DFT results

Crystal & Symmetry & experiment & Functional & Remark & Result \\
\hline
Au2Hf2O5 & P4/mbm & - & r2SCAN & - & energy of formation -2.3 eV per atom \\
SrLa2Fe2O7 & I4mm & - & r2SCAN+U & - & bulk modulus 161 GPa \\
Pt$_{2}$K$_{2}$Rb$_{7}$C$_{4}$I$_{5}$ & C2/m & - & HSE06 & - & calculated least direct gap 1.82 eV \\
Ge$_{3}$S$_{5}$ & R-3m & - & r2SCAN+rVV10 & - & volume 19 Å³ per atom \\
VBeCsS$_{3}$ & Cmcm & - & r2SCAN & - & volume 22 Å³ per atom \\
Cu2NiTeO5 & P-1 & - & r2SCAN+U & - & net moment 0.0 μB per atom \\
Rh6BeAl5 & P4/mmm & - & r2SCAN & - & density 8.24 g/cm³; energy above competing phases -5 meV/atom; cohesive energy 5.63 eV/atom; states at Fermi level 0.15 per eV per atom \\
Fe$_{4}$Pb$_{3}$O$_{9}$ & R-3 & - & r2SCAN+U & - & density 5.99 g/cm³; energy above competing phases 125 meV/atom \\
Ba3Pb2Sn2Ge2 & P-1 & - & r2SCAN+rVV10 & - & energy of formation -0.6 eV per atom \\
Tl4SnS3 & P21/c & Tl4SnS3 (P4/ncc): density = 7.85 g/cm³ (directly measured density) & r2SCAN+rVV10 & - & density 7.78 g/cm³; energy above competing phases 3 meV/atom; cohesive energy 3.21 eV/atom \\
IrCr$_{6}$ScTe$_{12}$(2-1-12) surface & P-31m & - & r2SCAN & - & surface energy 0.5 J/m² \\
LaMg2AsS5 & P21 & - & r2SCAN+rVV10 & - & volume 21 Å³ per atom \\
Co$_{2}$YLaC$_{2}$ & P-4m2 & - & r2SCAN & - & bulk modulus 123 GPa \\
B2O2S & P1 & - & r2SCAN & - & volume 17 Å³ per atom \\
Ti2RuSi & P31m & - & r2SCAN & the magnetic order is undecided & largest atomic moment 0.15 μB; magnetisation 0.00 T; size of the spin polarisation at Fermi level 3 %; lead of parallel spins over the best other order 0.0 meV per magnetic atom \\
In$_{3}$MnTi$_{4}$(1 0 0) surface & P4/mmm & - & r2SCAN & - & surface energy 1.5 J/m² \\
Hf$_{6}$O$_{14}$ & P-1 & - & r2SCAN+rVV10 & - & calculated band gap 1.5 eV \\
Y$_{4}$O$_{5}$ & P2 & - & r2SCAN+rVV10 & - & density 4.83 g/cm³; energy above competing phases 52 meV/atom; cohesive energy 7.09 eV/atom \\
CuVO3 & R3c & - & r2SCAN & - & energy of formation -1.9 eV per atom \\
TcCu$_{2}$F$_{6}$ & P-31m & - & r2SCAN & - & largest atomic moment 1.69 μB; magnetisation 0.00 T; lead of parallel spins over the best other order -1 meV per magnetic atom \\
Sn$_{3}$Mg$_{13}$B$_{7}$ & P-3 & - & r2SCAN & - & net moment 0.0 μB per atom \\
Y$_{2}$Sr$_{3}$Si$_{3}$ & P2$_{1}$/c & - & r2SCAN & the magnetic order is undecided & net moment 0.0 μB per atom \\
Co$_{3}$O$_{5}$Te & P-1 & - & r2SCAN+U+rVV10 & - & energy of formation -1.1 eV per atom \\
W$_{2}$Ag$_{2}$O$_{7}$ & Fd-3m & - & HSE06 & - & energy of formation -1.4 eV per atom \\